Calculated properties

V2Pt3S4Se6 in P3m1, +1.5% biaxial strain in the (0001) plane
functional: r²SCAN+D3(BJ)
electronic density of states near the Fermi level (within about 0.4 eV): 0.427 states/eV per atom
spin polarization near the Fermi level: 69.94 %
highest spin magnetic moment among all atomic sites: 1.562 μB
strain energy per atom: 3.548 meV atom⁻¹
direction-averaged in-plane stress σip (positive for tension): 1.814 GPa

MoReS2Te2 in Imm2, #44, -1.6% isotropic strain within the (001) plane
functional: r2SCAN
electronic density of states near the Fermi level (within about 0.4 eV): 0.371 states/eV per atom
strain energy per atom: 3.680 meV atom⁻¹
direction-averaged in-plane stress σip (positive for tension): -1.722 GPa

Co6NiTa2Si2 in P3m1, #156
functional: r²SCAN+rVV10
electronic density of states near the Fermi level (within about 0.4 eV): 0.817 states/eV per atom

Sr3NbFe2S9 in P-3m1, #164
functional: PBEsol
electronic density of states near the Fermi level (within about 0.4 eV): 0.558 states/eV per atom
spin polarization near the Fermi level: -32.18 %
highest spin magnetic moment among all atomic sites: 2.518 μB

Nb6MoRu in Fmmm, #69
functional: r2SCAN
electronic density of states near the Fermi level (within about 0.4 eV): 0.692 states/eV per atom

Ba6MgZn2In3 in Immm, #71
functional: r2SCAN
electronic density of states near the Fermi level (within about 0.4 eV): 0.740 states/eV per atom

HfTa2TiO8 in P2/m, #10
functional: vdW-DF2
electronic density of states near the Fermi level (within about 0.4 eV): 0.427 states/eV per atom
spin polarization near the Fermi level: 42.35 %
highest spin magnetic moment among all atomic sites: 0.840 μB

Ti2NbCo6Ni3 in R3m, -0.5% biaxial strain in the (11-20) plane
functional: HSE06
remark: doubtful: the average over energy may be far from the value at the Fermi level itself, and can even change the other way
electronic density of states near the Fermi level (within about 0.4 eV): 0.482 states/eV per atom

Hf2TaPtS8 in P3m1
functional: r²SCAN+rVV10
electronic density of states near the Fermi level (within about 0.4 eV): 0.207 states/eV per atom
VRH shear modulus G: 29.56 GPa
Hill-averaged Young's modulus: 72.23 GPa
C11: 164.3 GPa
C12: 38.77 GPa
C13: 12.48 GPa

Sr3Ta2HfO9 in P-3m1, #164
functional: rev-vdW-DF2
electronic density of states near the Fermi level (within about 0.4 eV): 0.214 states/eV per atom

RhSn2 in Cmce, #64, -2% strain applied along the [100] axis
functional: HSE12
remark: doubtful: the average over energy may be far from the value at the Fermi level itself, and can even change the other way
electronic density of states near the Fermi level (within about 0.4 eV): 0.272 states/eV per atom

Ni3PtAg5 in Imm2, #44, spin-paired calculation
functional: PBEsol
electronic density of states near the Fermi level (within about 0.4 eV): 1.149 states/eV per atom
energy with respect to the ferromagnetically initialized state: 3.72 meV per Ni atom

CaGaSn in P63/mmc, #194, at 2 gigapascals
functional: PBEsol
remark: doubtful
electronic density of states near the Fermi level (within about 0.4 eV): 0.173 states/eV per atom

W3PtS6Se2 in P3m1, #156
functional: rev-vdW-DF2
electronic density of states near the Fermi level (within about 0.4 eV): 0.390 states/eV per atom

Ti3C in Pnma, #62
functional: PBEsol
electronic density of states near the Fermi level (within about 0.4 eV): 0.839 states/eV per atom
VRH shear modulus G: 91.74 GPa
Hill-averaged Young's modulus: 231.5 GPa
isotropic Poisson ratio (VRH): 0.262
longitudinal sound velocity vl (polycrystalline): 7.548 km s⁻¹
polycrystalline transverse sound velocity: 4.289 km s⁻¹

TaW3Se8 in Pmm2, #25, -0.8% isotropic strain within the (010) plane
functional: optB88-vdW
remark: doubtful: the average over energy may be far from the value at the Fermi level itself, and can even change the other way
electronic density of states near the Fermi level (within about 0.4 eV): 0.284 states/eV per atom

Ga2Al4N3As3 in Cm, #8
functional: PBEsol
electronic density of states near the Fermi level (within about 0.4 eV): 0.123 states/eV per atom

Fe2S3N in C2/m, #12, C2/m ordering, 50% unlike pairs
functional: BEEF-vdW
electronic density of states near the Fermi level (within about 0.4 eV): 0.448 states/eV per atom

niobium dioxide in Pa-3, #205
functional: LDA
electronic density of states near the Fermi level (within about 0.4 eV): 0.843 states/eV per atom

Ni6CoSi7 in P4/mmm, #123, (100)-plane biaxial strain: -1.5%, cell clamped out of plane
functional: r²SCAN+rVV10
electronic density of states near the Fermi level (within about 0.4 eV): 0.310 states/eV per atom

Y6As2SbBi3 in C2/m, -4.5% uniaxial strain along [100]
functional: r2SCAN
electronic density of states near the Fermi level (within about 0.4 eV): 0.129 states/eV per atom
strain energy per atom: 27.34 meV atom⁻¹
σ_uniaxial (tensile > 0): -6.915 GPa

Sr8Ir4CoCu3 in R3m
functional: r2SCAN
electronic density of states near the Fermi level (within about 0.4 eV): 0.574 states/eV per atom
spin polarization near the Fermi level: -17.00 %
highest spin magnetic moment among all atomic sites: 1.991 μB

In2Al6N4Sb3As in Cm, #8
functional: r2SCAN
electronic density of states near the Fermi level (within about 0.4 eV): 0.133 states/eV per atom

Mg2Ge3ZnS6 in P2/m, at 6 GPa
functional: r2SCAN
electronic density of states near the Fermi level (within about 0.4 eV): 0.046 states/eV per atom

V2FePtNi4Pd4 in P1, #1
functional: HSE06
remark: doubtful: the cell isn't fully relaxed
electronic density of states near the Fermi level (within about 0.4 eV): 0.249 states/eV per atom
spin polarization near the Fermi level: -3.29 %
highest spin magnetic moment among all atomic sites: 3.624 μB

VCoSi in Pnma, #62, +5.4% shear, axes [100] and [010]
functional: LAK
electronic density of states near the Fermi level (within about 0.4 eV): 0.568 states/eV per atom

Mg2Cu3ZnS6 in P2/m, #10
functional: r2SCAN
electronic density of states near the Fermi level (within about 0.4 eV): 0.343 states/eV per atom

Ca4Mn4P4CN3 in I4mm
functional: HSE06
electronic density of states near the Fermi level (within about 0.4 eV): 0.238 states/eV per atom
spin polarization near the Fermi level: -19.78 %
highest spin magnetic moment among all atomic sites: 2.609 μB

Fe2Co7Pt3 in Cm, #8, -2% isotropic strain within the (001) plane
functional: HSE12s
electronic density of states near the Fermi level (within about 0.4 eV): 0.277 states/eV per atom
spin polarization near the Fermi level: -27.05 %
highest spin magnetic moment among all atomic sites: 3.547 μB

Ni9ZnSb2 in P4/mmm, #123
functional: HSE06
electronic density of states near the Fermi level (within about 0.4 eV): 0.264 states/eV per atom
spin polarization near the Fermi level: -5.94 %
highest spin magnetic moment among all atomic sites: 0.862 μB

Ta2TiSi2C5 in P3m1, P3m1 order with 10% unlike pairs
functional: PBEsol
electronic density of states near the Fermi level (within about 0.4 eV): 0.270 states/eV per atom
total energy with respect to the P3m1 configuration with 20% unlike-atom pairs: -0.027 meV atom⁻¹

Ir4Pt6Ni2CuAu3 in P1, at 6 GPa
functional: LDA
electronic density of states near the Fermi level (within about 0.4 eV): 1.158 states/eV per atom